dittmarite-type KMnPO4·H2O was studied in r2SCAN + spin-orbit coupling, where its orbital magnetic moment of manganese with spins along the b axis equals 0.002 μB and its orbital contribution to the Mn magnetic moment with spins oriented along the c axis equals 0.002 μB. Within r2SCAN + spin-orbit coupling, orthorhombic BaLaCuSe3 (Cmcm) is found to have an intrinsic σ/τ along the a axis at 600 K of 1e-05 ×10¹⁸ per Ω m s, an undoped electrical conductivity over relaxation time along the b axis at 600 K of 5.3e-06 ×10¹⁸ per Ω m s and a σc/τ (undoped, 600 K) of 4.4e-06 ×10¹⁸ per Ω m s. hcp thulium was studied in B3LYP (remark: 4f moments left out), where its spin magnetic moment μS on the thulium atom equals 0.33 μB. In the lab, it shows an ordered moment of 7 μB (hexagonal, for Tm, neutron diffraction). Within r2SCAN+rVV10, rhombohedral SrZrN2(10-14) grown on scheelite-type CaWO4(112) is found to have a dipole potential step across the interface of -0.80 eV. The Mössbauer signal from 197Au nuclei in hexagonal Sc2AuC (P63/mmc) was studied in DFT-r2SCAN, where its quadrupolar splitting for Au equals 0.35 mm/s, its EFG tensor eigenvalue Vzz for Au equals 3.29 ×10²¹ V/m² and its Au-site field-gradient asymmetry parameter equals 0.00. Within r2SCAN + spin-orbit coupling, mobile electrons in orthorhombic yttrium oxytungstate (P212121) (remark: The electrons are so heavy that they may hop rather than move in bands, which the calculation assumes) is found to have a thermopower at 300 K for a doping level of 1e+18 cm⁻³ of -652 μV/K, a thermopower at 300 K for a doping level of 1e+19 cm⁻³ of -453 μV/K, a thermopower at 300 K for a doping level of 1e+20 cm⁻³ of -255 μV/K and a thermopower at 300 K for a doping level of 1e+21 cm⁻³ of -64 μV/K. Within r2SCAN+rVV10 shifted to the HSE06 gap, Cu(O2)F3 (P2/m) is found to have an absorption coefficient at 589 nm from direct transitions of 0.00 per μm. amorphous SiO2/largely crystalline HfO2 with an oxide layer of Al was studied in DFT-r2SCAN (remark: a learned potential made the glass), where its gate threshold voltage shift equals 0.183 V. Within dielectric-dependent PBE0, 4H-SiC with an a-Ba0.7Sr0.3O overlayer (remark: a learned potential made the glass) is found to have a calculated forbidden gap width of the dielectric of 4.050 eV. Antimony at the tin position (Sb_Sn) in orthorhombic ordered Sn0.5Ge0.5O2 (Cmmm) (in the growth environment that most promotes this defect) was studied in r2SCAN with HSE06 band edges (remark: further charges may be stable), where its energy of defect formation with the Fermi level at the gap centre equals -1.15 eV. trigonal Ba3NpRe2N8 (P-3m1) was studied in DFT-r2SCAN, where its atomic volume equals 17.8 Å³ per atom. The 197Au Mössbauer spectrum of SrAu4ZnIn (I-4m2) was studied in DFT-r2SCAN, where its quadrupolar splitting for Au equals 1.27 mm/s, its EFG tensor eigenvalue Vzz for Au equals 12.0 ×10²¹ V/m² and its Au-site field-gradient asymmetry parameter equals 0.07.